compound; symmetry; system; functional; remark; result
(010)-oriented orthorhombic Nb2WMo3 surface; Cmmm; 13.5 Å thin film; PBEsol; doubtful; near-Fermi-level density of states (DOS, window half-width ≈ 0.2 eV) 0.627 states/eV per atom
BiSb2Te3; P-3m1; S substituting for Te (next to 3 Sb), 1 in 24; HSE06+D3(BJ); -; calculated ε(lowest unoccupied) − ε(highest occupied) 0.120 eV
B5N3P2; Imm2; -; HSE06; -; "calculated largest gap near EF 0.942 eV; calculated ε(lowest unoccupied) − ε(highest occupied) 0.942 eV"
orthorhombic K2TaNbO6; Imm2; neutral oxygen vacancy defect (site 1 of 3), 30-atom simulation cell, with respect to the elemental phases; MACE-MPA-0 (machine-learned potential); -; formation enthalpy 4.79 eV
Ca2MgCu4Si3; C222; Ti substituting for Ca, 1 in 6; r²SCAN+SOC; doubtful: it includes the strain energy of another functional's geometry; substitution energy 1.08 eV
Zr2VSe6; R-3; sheet, 1 layer; r²SCAN+D3(BJ); -; energy of cleavage 0.39 J/m2
(11-20)-oriented rhombohedral BaZn2Al surface; R-3m; 6.6 Å thin film; r²SCAN+SOC; doubtful: it includes the strain energy of another functional's geometry; surface energy per unit area 0.68 J/m2
(010)-oriented orthorhombic MnFe2Ni3 surface; Amm2; 6.9 Å thin film; LDA; -; "near-Fermi-level density of states (DOS, window half-width ≈ 0.2 eV) 1.323 states/eV per atom; spin polarization P close to the Fermi level -25.97 %; highest spin magnetic moment among all atomic sites 3.816 Bohr magnetons"
V2MoAu; -; (100)-oriented film, ~9 Å thick, indexed on the ordered crystal's axes, outermost Au replaced by Ag; PBEsol; -; WF 3.91 eV
L12 CrPt3; Pm-3m; tantalum atom occupying a platinum lattice site, 1 of 24 replaced; PBEsol+DMFT; -; "maximum long-time d-shell magnetic moment in the paramagnetic phase 3.547 Bohr magnetons; largest instantaneous d-electron local moment 3.784 Bohr magnetons"
HfTiSnS6; -; two-dimensional crystal; r2SCAN; doubtful; ionization energy 6.69 eV
ScTi7Ni4; Cm; close pair; PBEsol; -; "near-Fermi-level density of states (DOS, window half-width ≈ 0.4 eV) 1.380 states/eV per atom; energy of the pair relative to the two isolated defects -0.417 eV"
tetragonal Sr4PbO5; I4; neutral lead-on-strontium antisite defect, 30-atom simulation cell, with respect to the elemental phases; PBEsol; -; formation enthalpy 3.61 eV
TlBr; Cmcm; -; r²SCAN+rVV10; -; "a-axis lattice constant 4.313 angstrom; b 12.24 angstrom; lattice constant c 4.979 angstrom"
rhombohedral ZnAl2SnO6; R3; neutral zinc-on-aluminum antisite defect (site 2 of 2), 40-atom simulation cell, with respect to the elemental phases; r2SCAN; -; formation enthalpy 6.25 eV
tetragonal Cu2InGaS4; I-42m; silver atom occupying a copper lattice site, doped with 25% silver; SG4; -; "calculated largest gap near EF 0.237 eV; calculated ε(lowest unoccupied) − ε(highest occupied) 0.237 eV"